{"compound": "amorphous In-Ga-O with In:Ga = 2:1", "system": "24 Ga atoms, defect-free, melt-quenched sample 3", "method": "r2SCAN meta-GGA", "remark": "not checked against measurements; a learned potential made the glass", "average initial-state Ga 1s binding energy shift of the 12 atoms coordinated by 4 O, relative to the average over all Ga atoms [eV]": 0.11, "average initial-state Ga 1s binding energy shift of the 10 atoms coordinated by 5 O, relative to the average over all Ga atoms [eV]": -0.03}
{"compound": "amorphous In-Ga-Zn oxide (In:Ga:Zn = 2:1:3)", "system": "12 Ga atoms, defect-free, quenched sample 6", "method": "r2SCAN meta-GGA", "remark": "not checked against measurements; a learned potential made the glass", "average initial-state Ga 1s binding energy shift of the 8 atoms coordinated by 4 O, relative to the average over all Ga atoms [eV]": 0.11, "average initial-state Ga 1s binding energy shift of the 4 atoms coordinated by 5 O, relative to the average over all Ga atoms [eV]": -0.21}